DFT results

With DFT-r2SCAN, we obtain for double perovskite InNbO$_6$Sr$_2$ in P2$_1$/c a shear modulus of elasticity of 78.4 GPa, an elastic modulus of 202 GPa, a ν of 0.29, a density ρ of 5.92 g/cm3, a modulus of hydrostatic compression of 159 GPa and an elastic anisotropy (universal index) of 0.03.

Calculations on Ag$_2$GaZn$_4$ in C2/m with DFT-r2SCAN yield a spectral extent of optical hyperbolicity of 0.00 eV and an average interband ε₂ between 800 and 2500 nm of 37.